1. Ti2Mo3Si3 (space group Ibam), (100) surface, 9.6 Å film: r2SCAN density of states within about 0.2 eV of the Fermi energy 0.851 states/eV per atom
2. NbYN2O (space group Ima2, No. 46): PBEsol formation energy -1.96 eV atom⁻¹
3. Zn4Ni5Cr (space group P4/mmm, No. 123): PBEsol stiffness matrix element C33 232.4 GPa, stiffness matrix element C44 123.0 GPa, Poisson's ratio from the Hill-averaged bulk and shear moduli 0.312, polycrystalline P-wave velocity 5.742 km s⁻¹, vt (polycrystal) 2.999 km s⁻¹, θD^el 445.0 K
4. ZnAg4Au5 (space group P4/mmm, No. 123): r²SCAN+SOC density of states within about 0.2 eV of the Fermi energy 0.245 states/eV per atom
5. MoZrTi2Se8, Sb atom occupying a Se lattice site (next to 1 Mo and 2 Ti) in a sheet, 1/16 substitution: HSE06 density of states within about 0.4 eV of the Fermi energy 0.099 states/eV per atom, spin polarization near the Fermi level 26.36 %, net magnetic moment of the simulation cell (spin only) 3 Bohr magnetons, maximum local spin moment 2.014 Bohr magnetons
6. Sn2InCu (space group P4/mmm, No. 123): PET-OMat-S (machine-learned potential) mean atomic volume 23.3 A^3/atom
7. CdPb2S3 (001) (space group Cmcm, No. 63), 5.8 Å thin film: HSE12 IP 5.14 eV
8. fluorite-type In2Au, W atom occupying an Au lattice site, 1/8 substitution: r2SCAN unit-cell edge length a 6.561 angstrom, average distance from the dopant site to its 8 nearest neighbors 2.789 angstrom, relative change in volume per atom -0.578 %
9. GaIn3P4 (100) (space group I-42m, No. 121), 5.8 Å thin film: PBEsol EA 4.25 eV
10. Bi4Ir4TeS3 (space group R3, No. 146): r2SCAN directionally averaged hole effective mass (harmonic mean) 0.353 mₑ, ΔE_mix vs. P213 IrBiTe and P213 IrBiS 46.56 meV per atom
11. Co5Ge3 (10-11) (space group P63/mcm, No. 193), 9.3 Å thin film: r2SCAN density of states within about 0.2 eV of the Fermi energy 0.442 states/eV per atom, spin polarization near the Fermi level -21.38 %, maximum local spin moment 1.749 Bohr magnetons
12. In3Te4 (space group R-3m, No. 166), Li atom occupying an In lattice site (site 1 of 2), 1/12 substitution: r²SCAN+rVV10 density of states within about 0.4 eV of the Fermi energy 0.191 states/eV per atom